{"compound": "Pd₅Ag₂CuAuSn₃", "space_group": "Cm, #8", "method": "HSE", "remark": "doubtful: it includes the strain energy of another functional's geometry", "formation energy referenced to the Imm2 phases of Pd₅Ag₂Cu₂Sn₃ and Pd₅Ag₂Au₂Sn₃ [meV per atom]": -1.083}